First-principles data

* ordered ZnSe0.75S0.25 (space group R3m): r²SCAN energy to release solid Se 1.68 eV per Se atom, first-stage gravimetric selenium release capacity 44.7 %
* potassium iridium selenide (KIrSe2) (space group P-3m1): r²SCAN energy to release solid Se 0.76 eV per Se atom, first-stage gravimetric selenium release capacity 30.4 %
* thallium lanthanum selenide (TlLaSe2) (space group R-3m): r²SCAN+rVV10 energy to release solid Se 1.31 eV per Se atom
* potassium thallium selenide (KTlSe3) (space group Cmc2_1): r²SCAN (remark: the crystal is unstable) energy to release solid Se -0.08 eV per Se atom